{"compound": "TaW3N4", "space_group": "Pmm2", "system": "Mo incorporated on the W sublattice (site 2 of 3), 1/12 substitution", "method": "MACE-MPA-0 (machine-learned potential)", "ΔE_sub [eV]": -0.30}